O vacancy near the interface of SiO2 on Si0.75Ge0.25(110) strained to Si, 2.6 Å into the amorphous SiO2 from interface 2, at a site bonded to 2 Si; TASK (remark: one site in one model; one charge is only metastable; its rebonding leaves an atom further out short of a bond; the same calculation in HSE06 missed its lab check); (+2/0) charge transition level above the VBM of Si0.75Ge0.25: -0.94 eV
extra hydrogen atom in an interstitial position near the boundary between HfO2/SiO2 and the (001) face of Si0.75Ge0.25 strained to match silicon, 0.6 Å into the amorphous SiO2 from interface 4, the lower (001) face of Si0.75Ge0.25 against SiO2, bonded to 2 Si at charge +1, bonded to 1 Si at charge -1; HISS (remark: one site in one model; the same calculation in HSE06 missed its lab check); (0/-1) charge transition level above the VBM of Si0.75Ge0.25: 0.84 eV